PtPdNi2Si2 (P4mm), Co_Ni defect, 1 in 8
functional: r2SCAN+rVV10
electronic density of states near the Fermi level (within about 0.4 eV): 0.186 states/eV per atom

RuSn2 (I4/mcm), Zn substituting for Sn, 1 in 16
functional: PBEsol
electronic density of states near the Fermi level (within about 0.4 eV): 0.689 states/eV per atom

rock-salt GaTe (Fm-3m), Sb substituting for Ga, 1 in 16
functional: HSEsol
electronic density of states near the Fermi level (within about 0.4 eV): 0.341 states/eV per atom

Hf2ZrIr9 (P4/mmm), Ta_Hf defect, 1 in 4
functional: PBEsol
electronic density of states near the Fermi level (within about 0.4 eV): 0.668 states/eV per atom

Ni2ZnAl2 (P-3m1)
functional: HSE06
electronic density of states near the Fermi level (within about 0.4 eV): 0.325 states/eV per atom

B2 MnPd (Pm-3m), Ag_Pd defect, 1 in 16
functional: HSE03
electronic density of states near the Fermi level (within about 0.4 eV): 0.384 states/eV per atom
M_tot per cell: 0.000 μ_B

PtInF6 (C2/m), Sn_In defect, 1 in 4
functional: r2SCAN+D3(BJ)
electronic density of states near the Fermi level (within about 0.4 eV): 0.343 states/eV per atom

Zr6N6Te2S (P-31m)
functional: r2SCAN
electronic density of states near the Fermi level (within about 0.4 eV): 0.049 states/eV per atom